- CaTiRhP2 (I-4m2): GGA-PBEsol cell volume per atom 16.5 Å³ per atom
- Ba3La6CoRu2 (P-31m): GGA-PBEsol bulk modulus B 22 GPa